DFT results

| Crystal | Space group | Case | Functional | Result | experiment |
|---|---|---|---|---|---|
| Lu3TlC | Pm-3m, cubic | - | PET-MAD-S 1.6 (machine-learned potential) | wavenumber of the lowest-lying optical phonon at the Brillouin zone centre (negative if imaginary) 80.12 cm⁻¹ | - |
| C12H4F4Cl2O2 | P-1, triclinic | at 4 GPa | PET-OMat-S+D3(BJ) (machine-learned potential) | wavenumber of the lowest-lying optical phonon at the Brillouin zone centre (negative if imaginary) 79.18 cm⁻¹ | - |
| Fe3Pd | Immm, orthorhombic | - | PET-OMat-S (machine-learned potential) | wavenumber of the lowest-lying optical phonon at the Brillouin zone centre (negative if imaginary) 93.05 cm⁻¹ | - |
| Ga6AsSb5 | Pmm2 | - | DFT (PBEsol) | wavenumber of the lowest-lying optical phonon at the Brillouin zone centre (negative if imaginary) 42.76 cm⁻¹ | - |
| Pb2CaNBi | P4/mmm, tetragonal | - | PET-OMat-S (machine-learned potential) | wavenumber of the lowest-lying optical phonon at the Brillouin zone centre (negative if imaginary) -213.4 cm⁻¹ | - |
| ZnAl2O4 | Cmcm, orthorhombic | - | DFT (PBEsol) | wavenumber of the lowest-lying optical phonon at the Brillouin zone centre (negative if imaginary) 57.83 cm⁻¹; average high-frequency dielectric constant 3.804; polarization-averaged long-wavelength refractive index 1.950 | ZnAl2O4 (gahnite, Fd-3m): refractive index = 1.8 (at 589 nm, approximate value) |
| LaCsSe2 | R-3m, rhombohedral | - | PET-OMat-S (machine-learned potential) | wavenumber of the lowest-lying optical phonon at the Brillouin zone centre (negative if imaginary) 49.71 cm⁻¹ | - |
| Nb5MoRu4 | P4/mmm, tetragonal | - | SevenNet-l3i5 (machine-learned potential) | wavenumber of the lowest-lying optical phonon at the Brillouin zone centre (negative if imaginary) -46.04 cm⁻¹ | - |
| La2RhCuB2N2 | P-4m2, tetragonal | - | hybrid DFT (HSE06) | wavenumber of the lowest-lying optical phonon at the Brillouin zone centre (negative if imaginary) 112.6 cm⁻¹ | - |
| SrCu2Se4 | I41/a | - | MACE-MPA-0 (machine-learned potential) | wavenumber of the lowest-lying optical phonon at the Brillouin zone centre (negative if imaginary) 42.32 cm⁻¹ | - |
| CoNi4Al5 | P3m1, trigonal | - | MACE-MPA-0 (machine-learned potential) | wavenumber of the lowest-lying optical phonon at the Brillouin zone centre (negative if imaginary) 45.88 cm⁻¹ | - |
| PbGe3 | P-4m2, tetragonal | - | DFT (LDA) | wavenumber of the lowest-lying optical phonon at the Brillouin zone centre (negative if imaginary) 41.91 cm⁻¹ | - |
| Nb2Mg | I4/mmm, tetragonal | - | PET-OMAD-S (machine-learned potential) | wavenumber of the lowest-lying optical phonon at the Brillouin zone centre (negative if imaginary) 171.8 cm⁻¹ | - |
| CaBeAsH | P3m1, trigonal | - | DFT (PBEsol) | wavenumber of the lowest-lying optical phonon at the Brillouin zone centre (negative if imaginary) 182.8 cm⁻¹; average high-frequency dielectric constant 9.540; polarization-averaged long-wavelength refractive index 3.089 | - |
| Cd2ZnSb2 | P3m1, trigonal | - | PET-MAD-S 1.6 (machine-learned potential) | wavenumber of the lowest-lying optical phonon at the Brillouin zone centre (negative if imaginary) 41.37 cm⁻¹ | - |
| Ni2AgSn | Ama2 | - | SevenNet-l3i5 (machine-learned potential) | wavenumber of the lowest-lying optical phonon at the Brillouin zone centre (negative if imaginary) 44.46 cm⁻¹ | - |
| NbFe2Si | Fm-3m, cubic | - | DFT (PBEsol) | wavenumber of the lowest-lying optical phonon at the Brillouin zone centre (negative if imaginary) 221.4 cm⁻¹; reflectance at 589 nm 57.36 %; index of refraction n for 589 nm light 5.819; imaginary part of the refractive index at 589 nm 2.844; index of refraction n for 193 nm light 1.698; imaginary part of the refractive index at 193 nm 2.447 | - |
| C12H6Se6 | C2/c, monoclinic | at 4 GPa | PET-OMat-S+D3(BJ) (machine-learned potential) | wavenumber of the lowest-lying optical phonon at the Brillouin zone centre (negative if imaginary) 57.28 cm⁻¹ | - |
| Sn2HfS6 | - | two-dimensional crystal, on the lattice of Sn2PtS6 | DFT (r2SCAN) | wavenumber of the lowest-lying optical phonon at the Brillouin zone centre (negative if imaginary) 33.26 cm⁻¹ | - |
| ZrPd2NiGe2 | P-4m2, tetragonal | - | SevenNet-l3i5 (machine-learned potential) | wavenumber of the lowest-lying optical phonon at the Brillouin zone centre (negative if imaginary) 31.67 cm⁻¹ | - |
| LaSr3Pd | I4mm | - | DFT (PBEsol) | wavenumber of the lowest-lying optical phonon at the Brillouin zone centre (negative if imaginary) 56.95 cm⁻¹ | - |
| MgCdY6In4 | P4/mmm | - | DFT (PBEsol) | wavenumber of the lowest-lying optical phonon at the Brillouin zone centre (negative if imaginary) 41.60 cm⁻¹ | - |
| Ni4BSi | P4/mmm, tetragonal | - | MACE-MPA-0 (machine-learned potential) | wavenumber of the lowest-lying optical phonon at the Brillouin zone centre (negative if imaginary) 133.7 cm⁻¹ | - |
| C7H13Cl2N | P212121 | at 2 GPa | HSE06+D3(BJ) | wavenumber of the lowest-lying optical phonon at the Brillouin zone centre (negative if imaginary) 34.13 cm⁻¹ | - |
| GaAl4N2As3 | R3m | - | PET-OMat-S (machine-learned potential) | wavenumber of the lowest-lying optical phonon at the Brillouin zone centre (negative if imaginary) 47.67 cm⁻¹ | - |
| AgNCO | R3m, rhombohedral | - | DFT (PBEsol) | wavenumber of the lowest-lying optical phonon at the Brillouin zone centre (negative if imaginary) 52.82 cm⁻¹; average high-frequency dielectric constant 3.514; polarization-averaged long-wavelength refractive index 1.875 | - |
| CaAlGe | P-6m2, hexagonal | on the lattice of BaAlGe | DFT (PBEsol) | wavenumber of the lowest-lying optical phonon at the Brillouin zone centre (negative if imaginary) -71.74 cm⁻¹ | - |
| CaLa2CoO6 | R-3 | - | DFT (r2SCAN) | wavenumber of the lowest-lying optical phonon at the Brillouin zone centre (negative if imaginary) 105.2 cm⁻¹ | - |
| Ti2CoCu | P4/mmm, tetragonal | - | EAM (force field) | wavenumber of the lowest-lying optical phonon at the Brillouin zone centre (negative if imaginary) 170.3 cm⁻¹ | - |
| Co2NiAg3 | P3m1, trigonal | - | MACE-MPA-0 (machine-learned potential) | wavenumber of the lowest-lying optical phonon at the Brillouin zone centre (negative if imaginary) 35.70 cm⁻¹ | - |
| CH6BF4N3 | R3m, rhombohedral | at 1 GPa | PET-OMat-S+D3(BJ) (machine-learned potential) | wavenumber of the lowest-lying optical phonon at the Brillouin zone centre (negative if imaginary) 72.59 cm⁻¹ | - |
| YTaO4 | P-4m2, tetragonal | - | DFT (PBEsol) | wavenumber of the lowest-lying optical phonon at the Brillouin zone centre (negative if imaginary) -163.2 cm⁻¹; average high-frequency dielectric constant 5.921; polarization-averaged long-wavelength refractive index 2.433; double refraction (ne − no) -0.263 | - |